{"compound": "cubic Ti4Nb4Mo4CoCu3", "space_group": "#215", "method": "HISS", "DOS within ~0.4 eV of EF [states/eV per atom]": 0.609, "spin polarization P close to the Fermi level [%]": 10.35, "max. atomic spin moment ms [μ_B]": 1.814}
{"compound": "cubic RhIn2 intermetallic", "space_group": "#225", "method": "r2SCAN+D3(BJ)-ATM", "DOS within ~0.4 eV of EF [states/eV per atom]": 0.473}
{"compound": "monoclinic nickel tungsten sulfide NiWS4", "space_group": "#13", "method": "MS0", "DOS within ~0.4 eV of EF [states/eV per atom]": 0.527}
{"compound": "orthorhombic Hf2S2TeSe", "space_group": "#44", "system": "in the unit cell of Re2S2TeSe", "method": "GGA-PBEsol", "DOS within ~0.4 eV of EF [states/eV per atom]": 0.264}
{"compound": "cubic Nb4Mn4Ni4GaSi3", "space_group": "#215", "method": "r²SCAN", "DOS within ~0.4 eV of EF [states/eV per atom]": 0.540, "spin polarization P close to the Fermi level [%]": 30.92, "max. atomic spin moment ms [μ_B]": 0.932}
{"compound": "cubic Co8Mn3AlGa4 intermetallic", "space_group": "#221", "method": "r²SCAN", "DOS within ~0.4 eV of EF [states/eV per atom]": 0.766, "spin polarization P close to the Fermi level [%]": 6.01, "max. atomic spin moment ms [μ_B]": 3.095}
{"compound": "hexagonal yttrium indium nitride Y3InN2", "space_group": "#194", "method": "TM", "DOS within ~0.4 eV of EF [states/eV per atom]": 0.372}
{"compound": "trigonal ZrMo3S7Te", "space_group": "#156", "method": "r2SCAN+D3(BJ)", "DOS within ~0.4 eV of EF [states/eV per atom]": 0.171}